Simulation summary

Crystal; Space group; System; Functional; Theoretical minimum direct band gap [eV]
(010) CaTi2WO8 surface; C2/m, no. 12; 9.6 Å slab; HSEsol+SOC; 3.400
(100) MgHg2S3 surface; Cmc21, no. 36; 12.3 Å slab; HSE06; 2.344